Simulation summary

transition-state theory on optB88-vdW//r2SCAN+rVV10 gives the reaction [C2H3O2]* + Mo(PhEt)2 → [C2H3O2]Mo(PhEt)* + PhEt (Mo(PhEt)2 = bis(ethylbenzene)molybdenum) at a full inhibitor layer of acetic acid (bound by AcOH + OH* → C2H3O2* + H2O; 3.4 per nm²) on a-SiO2 slab with 4.1 surface OH per nm² (in-plane cell area 1.45 nm², pressure of the gas 10 Pa) (remark: not checked against measurements; from a constrained structure, not a true saddle; one patch of a glass that a learned potential made; the separated products may be too high; the slab has a lower form; with estimated vibrations) a log10(net TOF / s⁻¹) at 150 °C, without competing reactions of -15.0, a log10(net TOF / s⁻¹) at 250 °C, without competing reactions of -12.5 and a log10(net TOF / s⁻¹) at 350 °C, without competing reactions of -10.7.